Simulation summary

Crystal & Functional & Remark & Result \\
\hline
ScGa on top of β-Ga$_{2}$O$_{3}$ (001) & DFT (r2SCAN) & - & specific interfacial energy -1.98 J m-2 \\
a-Nd$_{2}$O$_{3}$/GaN stack & dielectric-dependent PBE0 & a learned potential made the glass; 4f levels left out & calculated electronic band gap of the insulating layer 4.953 eV \\
monoclinic HfS$_{3}$ (001) deposited on hexagonal Mg$_{3}$BN$_{3}$ (10$\bar{1}$0) & r²SCAN+rVV10 & - & work of separation W$_{sep}$ 0.43 J m-2; shortest interatomic distance across the interface 2.62 Å; interface dipole potential 0.74 eV \\
junction between GaSb and Al$_{x}$Ga$_{1-x}$Sb (x = 0.875), coherently strained to (001)-oriented GaSb & HSE06 with spin–orbit coupling & - & conduction band offset (Al$_{0.875}$Ga$_{0.125}$Sb relative to GaSb) 0.413 eV; valence band offset (GaSb relative to Al$_{0.875}$Ga$_{0.125}$Sb) 0.391 eV; calculated band gap of GaSb 0.589 eV; calculated band gap of Al$_{0.875}$Ga$_{0.125}$Sb 1.394 eV \\